DFT results

optB88-vdW predicts that the (001) surface of Ca4IrCu [C2/c] (10.6 Å film) has a vacuum work function of 2.67 eV.
HSE gives the LaRhGa(10-10) surface [P-62m, #189] (12.3 Å film) a DOS within ~0.2 eV of EF of 0.618 states/eV per atom.